Simulation summary

Task: estimate the r2SCAN result for CdGaON [Pca21].
Answer: bulk modulus K 148 GPa

Q: What does r2SCAN give for Ti4Ta2C5 [C2/m]?
A: The bulk modulus K is 231 GPa.

Task: estimate the r2SCAN result for Rh2ZrSi [Cmcm].
Answer: bulk modulus K 211 GPa

Task: estimate the r2SCAN result for TiW7 [P4/mmm].
Answer: bulk modulus K 291 GPa